Calculations on an O atom (bonded to 3 In and 1 Zn; to 3 In without the defect; 3.33 Å from the defect) at an O vacancy (charge 0; the missing O was bonded to 3 In and 1 Zn; nearest metals In at 1.8 Å, In at 2.1 Å, Zn at 2.4 Å, In at 2.4 Å and Ga at 2.9 Å) in amorphous In-Ga-Zn oxide (In:Ga:Zn = 3:1:1) with r²SCAN (remark: such values missed their lab check; a learned potential made the glass) yield a ¹⁷O NMR quadrupolar coupling parameter C_Q of 2.66 MHz and a ηQ of 0.84. With r²SCAN, we obtain for Rh on Y's site in rhombohedral YOF (space group R-3m) a nearest-neighbor Rh-O distance (charge state -1) of 1.97 Å, a displacement of Rh from the lattice site in charge state -1 of 1.00 Å, a nearest-neighbor Rh-O distance (charge state -2) of 2.03 Å, a displacement of Rh from the lattice site in charge state -2 of 1.19 Å, a nearest-neighbor Rh-O distance (charge state -3) of 2.09 Å and a displacement of Rh from the lattice site in charge state -3 of 1.18 Å. With optB88-vdW//rev-vdW-DF2, we obtain for the reaction Mo(CH2CHCH2)Cp(CO)2* → Mo(CH2CHCH)Cp(CO)2* + H* on Mo(110) precovered with 4.6 O per nm² (1.75 nm² cell) (remark: the same calculation in rev-vdW-DF2 missed its lab check on clean surfaces' barriers) a reaction barrier measured from the adsorbed reactant of 0.53 eV and a TS energy shift, covered minus clean surface, gas-referenced of 0.17 eV. With ωB97M-V/SMD//B3LYP-D4 with no outer waters, we obtain for the aqueous conversion of [Fe(C2H3O2)(OH)(H2O)4] (octahedral, quintet, ligand bound by 1 carboxyl O) to [Fe(C2H3O2)(OH)(H2O)3] (trigonal bipyramidal, quintet, ligand bound by 1 carboxyl O) (balanced by liquid water; ligand, in any protonation state: acetate) (remark: not checked against measurements) a standard Gibbs energy difference (products − reactants) at 25 °C of -3.0 kJ mol⁻¹.